Computed values

Si interface diffusion at the Mo(110) ∥ TiN(111) CSL interface (Ti termination), 14:13 surface unit cells, twist angle 0.8°, in-plane strain in TiN of 0.2% and -2.7% | r²SCAN (remark: this method missed its lab check; an idealized interface) | energy of the segregated solute minus that at its most stable site in bulk Mo: -0.45 eV
(101) face of α-cristobalite (SiO2) bearing 4.9 single silanols (≡Si–OH) per square nanometre, reaction Zr-O-H* + Zr(NMe2)4 → Zr-O-Zr(NMe2)3* + HNMe2 (next cycle's ligand exchange; following O-H* + ZrCl4 → O-ZrCl3* + HCl and then O-ZrCl3* + H2O → O-ZrCl2(OH)* + HCl and then O-ZrCl2(OH)* + H2O → O-ZrCl(OH)2* + HCl and then O-ZrCl(OH)2* + H2O → O-Zr(OH)3* + HCl; the grafted Zr is bonded to one O and one OH of the surface), in-plane supercell area of 1.63 nm² | transition-state theory on rev-vdW-DF2//r2SCAN+rVV10 (remark: r2SCAN+rVV10 missed its lab check on barriers; the products lie above the transition state) | decadic logarithm of the unimolecular rate constant (s⁻¹) for reaction of the adsorbed complex at 100 °C: 11.4 | decadic logarithm of the unimolecular rate constant (s⁻¹) for reaction of the adsorbed complex at 200 °C: 11.5 | decadic logarithm of the unimolecular rate constant (s⁻¹) for reaction of the adsorbed complex at 300 °C: 11.6 | decadic logarithm of the unimolecular rate constant (s⁻¹) for reaction of the adsorbed complex at 400 °C: 11.6
hydroxylated monoclinic HfO2(-111) surface (2.3 terminal OH/nm², 2.3 bridging OH/nm²), surface O atom (bonded to 2 H and Hf; donating an H bond to Cl; 0.1 Å above the adsorbate-free surface's top heavy atom) beside reacted GeCl4 (split into Cl3Ge (on Hf and O) and Cl (on Hf)), at a coverage of 0.76/nm² | r2SCAN ΔSCF on r2SCAN+rVV10 geometries (remark: its lab check passed, but had no case like this; other products may be lower) | E_B(O 1s) (adsorbate-free surface E_vac = 0, calibrated to one experimental line): 538.79 eV | O 1s binding energy shift relative to the substrate peak: 3.59 eV | initial-state contribution to the O 1s core-level shift relative to the substrate peak: 1.79 eV | relaxation contribution to the O 1s chemical shift with respect to the substrate peak: 1.80 eV
rutile TiO2 (P42/mnm), vanadium (V, which isn't a vacancy) on Ti's site, net spin 0 μB at charge +1 and 1 μB at charge 0 | HISS (remark: depends on the cell's size; such values missed their lab check) | relaxation energy in charge state +1, from the equilibrium geometry of charge state 0: 1.24 eV | S_HR in charge state +1, from the geometry of charge state 0: 29 | ħΩ (charge +1, +1/0 configuration coordinate): 38 meV | relaxation energy in charge state 0, from the equilibrium geometry of charge state +1: 1.53 eV | S_HR in charge state 0, from the geometry of charge state +1: 44 | ħΩ (charge 0, +1/0 configuration coordinate): 31 meV
4-layer stack of WSi2N4 in AbBcBbA BcCaCcB CaAbAaC BcCaCcB stacking, stacking written from the bottom layer up, anion sites capitalized | HSE06 on r2SCAN+rVV10 geometries (remark: not checked against measurements) | atom-averaged electrostatic potential of layer 2 minus that of layer 1 (counting from the bottom): 130.9 mV | atom-averaged electrostatic potential of layer 3 minus that of layer 2 (counting from the bottom): 126.7 mV | atom-averaged electrostatic potential of layer 4 minus that of layer 3 (counting from the bottom): -127.7 mV
an extra Ti atom in hydrogenated amorphous silicon carbonitride (SiCN:H) with 21% H, charge +3, Fermi level at mid-gap, mean over cells' lowest sites | PBEsol on r2SCAN geometries (remark: not checked against measurements; the glass is a bond-switching model; the guest binds to a flaw of the glass in some cells; the glass settled further in some cells) | solution energy with bulk titanium as the reference state: 1.39 eV | solution energy relative to a free titanium atom: -4.43 eV
cubic indium phosphide (InP) (No. 216), Ni on In's site at the P core of the perfect 60° dislocation, Burgers vector 1/2⟨110⟩, line along ⟨110⟩, glide plane (111), core structure: glide set, with a 5/7 ring and a single period, one defect per 16.7 Å of line | HSE06 on r2SCAN geometries (remark: not checked against measurements) | ground-state charge of the core-segregated defect, Fermi level 63% of the gap above the valence band edge: 1 e | most stable charge state in the bulk with the Fermi level 63% of the way up the gap: -1 e | ε(0/-1) − E_VBM in the bulk: 0.23 eV
gallium zinc oxide (amorphous, 5 Ga per 1 Zn), O atom (neighbours Ga at 1.80 Å (which has 4 O), Ga at 1.84 Å (3 O); 2.34 Å from the defect) at an O vacancy (charge 0; the missing O was bonded to 3 Ga; nearest metals Ga at 1.2 Å, Ga at 1.7 Å, Ga at 2.6 Å, Ga at 3.1 Å and Ga at 3.1 Å) | HSE06 ΔSCF on r2SCAN geometries (remark: not checked against measurements; a learned potential made the glass; includes a lasting rearrangement of the glass) | O 1s core-level binding energy shift relative to the O average in the defect-free film: -0.84 eV
orthorhombic rhodium silicide (RhSi) (No. 62), freestanding 0.77 nm (010) film, 5-atomic-layer-thick film | RPBE on rescaled r2SCAN geometries (remark: functionals differ widely on its moments) | maximum atomic magnetic moment: 0.00 μ_B
amorphous phase of GeSe, one H2 molecule, most favorable site in one cell, center to nearest glass atom 3.35 Å before insertion, shortest contact after insertion 3.09 Å for H–Se | r2SCAN+rVV10 (remark: not checked against measurements; a learned potential made the glass) | insertion energy (from the gas phase, negative when bound): -0.10 eV | vibrational zero-point contribution to the solution energy E_sol: 0.05 eV
the aqueous cleavage of the Mo-O bond of MoO2(OH)-OMoO2OH (a cluster model of MoO3) by NH3, 3 further explicit waters, etchant at 1 mol/L, a path on which the metal first binds the new group | ωB97M-V/C-PCM//B3LYP-D4 (remark: this method missed its lab check; includes the metal's uptake of water; the metal may hold too few waters; forms with a further bridge, which can be much lower, were left out) | ΔG at 25 °C from the separated reactants to the first transition state (Mo–N bond formation with hydrogen transfer): -12.1 kJ mol⁻¹ | Gibbs free energy of the intermediate (bond intact, new non-water ligand on the metal) relative to the separated reactants at 25 °C: -59.8 kJ mol⁻¹ | ΔG of the product complex vs. separated reactants (25 °C): -33.6 kJ mol⁻¹
wurtzite ZnO(10-10) face after fluorination to 11.9 F atoms per nm², I atom (in H2ISi; bonded to Si) of reacted SiH2I2 (split into FH2ISi (with F from the slab, with no bond to the surface) and I (on Zn)), at a coverage of 0.75/nm² | HSE06 ΔSCF on r2SCAN+rVV10 geometries (remark: its lab check passed, but had no case like this; the surface is metastable, as it has a lower form; other products may be lower) | E_B(I 3d5/2) (adsorbate-free surface E_vac = 0, calibrated to one experimental line): 626.39 eV
cubic Y2O3, S–vacancy complex (S_O–V_O), in the lowest-lying minimum on its diffusion path | r²SCAN (remark: a rival form or path lies close; not checked against measurements) | lowest of the three principal elastic dipole components, charge +2, Fermi level pinned to the VBM (positive = lattice dilation): 1.7 eV | middle of the three eigenvalues of the elastic dipole P, charge state q = +2, Fermi level pinned at the VBM, P > 0 for expansion: 11.6 eV | elastic dipole tensor, max. principal value (q = +2, E_F at VBM, > 0 for expansion): 17.1 eV
SiHCH3(a) → CH3(a) + SiH(a), CoSi2(110), Co/Si termination | RPBE//rev-vdW-DF2 | transition-state energy relative to the adsorbed reactant: 0.98 eV
a shorted capacitor of polar (Pca21) ZrO2 (111) between Ru(0001) electrodes, 10 cation planes thick, hcp Ru strained to fit the film, abrupt single-domain model, polarization counted from cubic fluorite | r2SCAN+rVV10 (remark: the same calculation in HSE06 missed its lab check) | electron Schottky barrier height with polarization pointing away from the interface: 1.63 eV | n-type Schottky barrier with polarisation pointing towards the interface: 1.89 eV | hole barrier height for polarization directed away from the interface: 2.75 eV | E_F − E_V at the interface that the polarisation points towards: 2.50 eV
RP-phase Sr5Ti4O13 co-doped with 1 K at the Sr site and 1 Ta at the Ti site per 2 f.u., most stable ordering found, fully relaxed to zero stress, space group C2, a ≤ b in the undistorted Ruddlesden-Popper cell | GGA-PBEsol (remark: not checked against measurements) | a-axis lattice constant: 3.886 Å | length of lattice vector b: 3.887 Å | c lattice parameter: 36.295 Å | formula unit volume V_fu: 274.05 Å3 | ⟨B–X–B⟩ angle (B = octahedral cation, X = bridging anion): 171.4 degrees
subsurface N interstitial at the Al-terminated NiAl(100) surface, nitrogen overlayer of 4.5 atoms/nm² (3 per cell), most loosely bound atom at its most stable interstitial site within a depth of 2.15 Å, others left adsorbed | r2SCAN+rVV10 on rescaled rev-vdW-DF2 geometries (remark: the same calculation in rev-vdW-DF2 missed its lab check on pure metals) | energy relative to adsorbed N: 2.09 eV
reaction ZrCp2Cl2* → Zr(cyclo[CCHCHCHCH])CpCl2* + H* on Si-terminated ZrSi2(021) (axes c < a < b) | harmonic transition-state theory on r2SCAN+rVV10//rev-vdW-DF2 (remark: the same calculation in rev-vdW-DF2 missed its lab check on barriers; the barrier may be far too high, as the path may not begin at the reactant's lowest pose) | log10 k_fwd (s⁻¹) at 200 °C: 1.7 | log10 k_fwd (s⁻¹) at 300 °C: 3.6 | log10 k_fwd (s⁻¹) at 400 °C: 4.9 | log10 of the reverse reaction rate per site in s⁻¹ at unit coverages and 300 °C: -6.6 | log10 of the fraction of gas-phase collisions with the surface that lead to reaction at 300 °C: -5.4
Ge(100)(2×1) with two H atoms per dimer (one on each Ge), etch step (*Ge)2(*GeH)GeH + N2O(g) → (*Ge)2GeH-O-*GeH + N2(g) (N2O inserting O into the Ge-Ge dimer bond), simulation cell of 1.28 nm² | transition-state theory on r2SCAN+rVV10 (remark: this method missed its lab check on barriers; a lower path may exist) | decadic logarithm of the barrier-crossing frequency per vacant site in s⁻¹ from the gas at 1 Torr and 25 °C: -22.4 | decadic logarithm of the barrier-crossing frequency per vacant site in s⁻¹ from the gas at 1 Torr and 250 °C: -11.6 | decadic logarithm of the barrier-crossing frequency per vacant site in s⁻¹ from the gas at 1 Torr and 600 °C: -5.6 | decadic logarithm of the barrier-crossing rate constant in s⁻¹ from the adsorbed state at 25 °C: -15.4 | decadic logarithm of the barrier-crossing rate constant in s⁻¹ from the adsorbed state at 250 °C: -3.7
otherwise bare AlN(10-10) surface, reaction GaCl2* → GaCl* + Cl* (decomposition of an adsorbed fragment; the group's Cl moves to a surface Al atom that is three or more bonds from its site, and its Ga atom bonds to a surface N atom that is two bonds from its site) at two bonded surface atoms (Al-H and N-GaCl2), in-plane supercell area of 1.23 nm² | transition-state theory on RPBE//r2SCAN+rVV10 (remark: r2SCAN+rVV10 missed its lab check on barriers; the surface rearranged as it relaxed) | common logarithm of the rate constant in s⁻¹ for passing over the barrier from the start of the reaction path at 1100 °C: 12.3 | common logarithm of the rate constant in s⁻¹ for passing over the barrier from the start of the reaction path at 1350 °C: 12.3 | common logarithm of the rate constant in s⁻¹ for passing over the barrier from the start of the reaction path at 1600 °C: 12.4
single Mg adatom on H-terminated Si(111) (one H per surface Si atom) | HSE06//r2SCAN+rVV10 (remark: the same calculation in r2SCAN+rVV10 missed its lab check on barriers) | minimum activation energy for surface diffusion by hopping: 0.004 eV
interstitial B at the Σ5 (310)[001] symmetric tilt grain boundary in fcc Cu, one B atom per 0.20 nm² of boundary, pulled along its normal at 0 K with the lateral lattice held, 40-site bicrystal 3.6 Å across at its narrowest with boundaries 12 Å apart | r²SCAN (remark: not checked against measurements; usually a few % past an instability) | theoretical tensile strength (peak normal stress): 18.9 GPa
Ti on Hf's site in a stack of monoclinic HfO2(001) between Ti3AlC(001) electrodes, 8.4 Å from the electrode's outer plane at interface 2, in the monoclinic HfO2, at a site bonded to 7 O, 7.5×10¹³ per cm² | r²SCAN (remark: one site in one model; not checked against measurements) | formation energy at the electrode Fermi level, referenced to hcp Ti and hcp Hf: 1.12 eV
Si_N defect near the interface of Si3N4 with the polar faces of GaN, d = 3.9 Å into GaN, interface 1: Ga-polar GaN(0001)/Si3N4 | r²SCAN (remark: one site in one model; shallow levels aren't counted; includes a wider rearrangement of the stack) | stable charge state at the VBM of GaN: 3 e | stable charge state for the Fermi level at the GaN conduction band minimum: -1 e